Simulation summary

Compound	Space group	Case	Method	Remark	Result
antifluorite Ir$_{2}$P	-	-	r2SCAN	-	electron–phonon coupling constant λ 0.25; percentage of the electron-phonon coupling constant λ from the three lowest branches 60 %; critical temperature for superconductivity 0.00 K; T$_{c}$^aniso 0.00 K; electronic specific heat coefficient γ including electron-phonon enhancement 2.2 mJ/(K² mol of formula units); N(E$_{F}$) for both spins 0.25 per eV per atom
Na$_{8}$CeSi$_{6}$O$_{18}$	R$\bar{3}$m, #166	hole transport	r²SCAN+SOC	The holes are so heavy that they may hop rather than move in bands, which the calculation assumes	Seebeck coefficient at room temperature and a carrier concentration of 1e+18 cm⁻³ 751 μV/K; Seebeck coefficient at room temperature and a carrier concentration of 1e+19 cm⁻³ 552 μV/K; Seebeck coefficient at room temperature and a carrier concentration of 1e+20 cm⁻³ 354 μV/K; Seebeck coefficient at room temperature and a carrier concentration of 1e+21 cm⁻³ 159 μV/K
BaNd$_{2}$BeO$_{5}$	P2$_{1}$/c, #14	-	HSE06	-	ε$_{inf}$ 4.11; real part of the refractive index 2.03; birefringence δ 0.030; sub-bandgap reflectance 0.115; electronic polarizability 14.7 Å³ per formula unit
RbTiBr3	P-1	-	r²SCAN+U+rVV10	-	distance between the nearest titanium and bromine atoms 2.68 Å; distance between the nearest rubidium and bromine atoms 3.50 Å
gamma-Sr$_{3}$WO$_{6}$	-	-	r2SCAN	has imaginary modes; without LO-TO splitting	highest Γ-point phonon frequency 835 cm⁻¹
HfZrTiPd$_{4}$As$_{4}$	Pm, #6	n-type conduction	HSE06+SOC	-	Seebeck coefficient at 900 K and a carrier concentration of 1e+18 cm⁻³ 11 μV/K; Seebeck coefficient at 900 K and a carrier concentration of 1e+19 cm⁻³ 10 μV/K; Seebeck coefficient at 900 K and a carrier concentration of 1e+20 cm⁻³ 2 μV/K; Seebeck coefficient at 900 K and a carrier concentration of 1e+21 cm⁻³ -38 μV/K
FeSi$_{4}$P$_{4}$	P1, #1	-	r2SCAN	-	refractive index for light polarized at θ = 44° from z and φ = −12° from x 3.749; refractive index for light polarized at θ = 89° from z and φ = −102° from x 3.799; refractive index for light polarized at θ = 46° from z and φ = 167° from x 3.933
Sr5(AsO4)3Cl	P63/m	-	r2SCAN	-	Sr root mean square displacement (1D RMSD) at 0 K 0.042 Å; As root mean square displacement (1D RMSD) at 0 K 0.037 Å; O root mean square displacement (1D RMSD) at 0 K 0.065 Å; Cl root mean square displacement (1D RMSD) at 0 K 0.062 Å